Simulation summary

formula, space group, case, theory, bulk modulus B0 [GPa], observed
Mn₂Sn, P6̄2m, -, MACE-MPA-0 (machine-learned potential), 84, -
WGe₂, P6₂22, -, PET-OMAD-S (machine-learned potential), 188, -
TaFe4Zn, F-43m, -, r2SCAN, 173, -
YAg2Ga2, I4/mmm, -, PBEsol, 95, -
TaPt₆Ge, P4/mmm, -, HSE06, 248, -
NbMoCu2Al4, C222, -, MACE-MPA-0 (machine-learned potential), 147, -
HgGaAlSe₃Te, P1, -, HSE06, 34, -
Pb₃SSeTe, P3m1, -, MACE-MPA-0 (machine-learned potential), 43, -
WMnFeZn, F4̄3m, constrained to the WMnFeAl lattice, PBEsol, 258, -
Sc2PbSb, Cmcm, -, HSE06, 69, -
Sn3Ge12Pb, P3m1, -, MACE-MPA-0 (machine-learned potential), 57, -
Ru8Ga, I4/mmm, -, PBEsol, 296, -
wurtzite CdO, P6₃mc, initial structure: wurtzite, PBEsol, 103, "CdO (halite, Fm-3m): bulk modulus = 148 GPa (static compression)"
V3NiN, Pm-3m, on the lattice of V3PtN, PBEsol, 205, -
SrGeH₆, R3̄m, -, SOGGA, 44, -
CaTlO₃, Pm3̄m, -, PBEsol, 119, -
HfRh₄In₂Si, P4/mmm, -, HSE06, 199, -
In₅GaSb₅As, P3m1, -, PET-OMAD-S (machine-learned potential), 45, -
TiBi, P2₁3, constrained to the ZrBi lattice, r2SCAN, 49, -
sudburyite (PdSb), P63/mmc, -, AM05, 114, -
AgAlHBr₃, P1, -, PET-MAD-S 1.6 (machine-learned potential), 7, -
LuRuZn₄, F4̄3m, -, rVV10, 115, -
Mg₂Cd₅S₅Se₂, R3m, -, PET-OMAD-S (machine-learned potential), 72, -
CoAu₄Ni₂Cu, P4mm, -, PBEsol, 188, -